First-principles data

Crystal & System & Method & Remark & Result \\
\hline
amorphous SiO2 with 4.1 OH per nm² & band of the bend of OH bonded to Si (mixed with the antisymmetric Si-O stretch of OH bonded to Si; the 3rd highest in wavenumber of 4 such; one mode per cell) at the reacting site before the step O-H* + HfCl4 → O-HfCl3* + HCl, 1.5 nm² cell & DFT-PBEsol & not checked against measurements; one small patch, and a learned potential made the glass & infrared intensity (per cell, field normal to the surface) 31 km/mol \\
otherwise H-terminated Si(001)-2×1 & band of the wag of SiH2 bonded to Cl and Si (one mode per cell) at the reacting site after the step SiH2Cl2(g) → SiH2Cl* + Cl* (at the two atoms of one dimer (bare Si and bare Si)), 2.4 nm² cell & DFT-PBEsol & not checked against measurements; the product may have lower forms; rough, from few k-points & infrared intensity (per cell, summed over both in-plane directions) 54 km/mol \\